Computed values

- ordered In0.5Al0.5P0.25As0.75 in P-4m2, no. 115, cell parameters taken from In2Al2PSb3: LDA calculated band-gap energy 0.00 eV